Computed values

Q: What does BSE on r2SCAN give for NaHgF3 (R3c)?
A: The linear dichroism of the F K edge is 0.56 Mb and the depth of the F K edge's first peak under the conduction band by the Bethe-Salpeter equation is 0.7 eV.